HSE run on La4Fe2GaAlO12 (R32) finished: largest atomic moment = 3.98 μB, magnetisation = 0.00 T, lead of parallel spins over the best other order = -186 meV per magnetic atom
r²SCAN run on Ir-Be-Ga-Al compound Ir₆BeGa₄Al (P2₁, no. 4) finished: volume = 13.8 Å³ per atom